Task: estimate the r²SCAN result for UNiIr (Imma).
Answer: maximum magnetic moment on an individual atom 1.89 μB, Js 0.45 T, absolute spin polarisation at the Fermi level 54 % and min(E_non-FM) − EFM 30 meV per magnetic atom